Calculated properties

Hg$_2$Cd$_3$S$_3$Se$_2$ (space group C2) by HSE06 -> theoretical band gap E$_g$ 1.1 eV
Mo$_4$TaSe$_{10}$ (space group P1), atomically thin sheet, 1 layer by r²SCAN+D3(BJ) -> enthalpy of formation -0.7 eV per atom
ordered Hg$_{0.5}$Zn$_{0.5}$S (space group Pm), neutral vacancy on the sulfur sublattice (site 4 of 6), 24-atom cell, from the pure elements by LDA -> ΔE$_f$ 2.9 eV
V$_3$S$_4$ (space group P6$_3$/m), boron-on-sulfur substitution (6-fold site), 1 in 16 by r²SCAN+D3(BJ) -> density of electronic states g(E) within roughly 0.4 eV on either side of the Fermi level 0.524 states/eV per atom
MnTiS$_4$ (space group P2/m) by r²SCAN+rVV10 -> lattice parameter a 5.803 Å, length of lattice vector b 3.377 Å, lattice parameter c 6.184 Å, calculated density 3.328 g/cm³, average nearest-neighbour interatomic distance 2.361 Å, conventional unit cell angle β 108.0 deg
NbBi$_3$O$_7$ (space group C222$_1$), neutral vacancy on the niobium sublattice, 44-atom cell by HSE06 -> theoretical largest eigenvalue gap in the neighborhood of the Fermi level 1.405 eV, theoretical E$_{LUMO}$ − E$_{HOMO}$ 0.000 eV, net spin magnetic moment per cell 1 μB, maximum atom-resolved spin moment 0.201 μB
Cu$_3$AgTi$_2$ (space group P3m1), palladium-on-silver substitution, 1 in 9 by r2SCAN -> lattice parameter a 2.728 Å, lattice parameter c 13.28 Å, average nearest-neighbor distance at the 12-coordinate dopant site 2.757 Å, change in average atomic volume -0.169 %
ZrO$_2$ (space group Pca2$_1$), (110)-oriented surface, 10.9 Å film by rigid-ion Morse (force field) -> surface formation energy 2.5 J/m²; vs observed: ZrO2 (monoclinic, P21/c): mean surface energy = 2.9 J/m² (surface enthalpy, hydrated surface, averaged over facets, calorimetry on nanoparticles)